Simulation summary

At the r2SCAN+rVV10 level, Ga2Ag3P3 (P-4) shows a theoretical band gap Eg of 0.00 eV.
At the DFT-HSE06 level, sulfur (Pa-3) shows a theoretical band gap Eg of 3.35 eV. Measurements on S (Fddd) find a band gap of 2.65 eV (298 K).
According to r2SCAN+rVV10, CoInIrS4 (I-42d) has a theoretical band gap Eg of 0.75 eV.
At the DFT-r2SCAN level, Co3TiB2 (R-3m) shows a theoretical band gap Eg of 0.00 eV.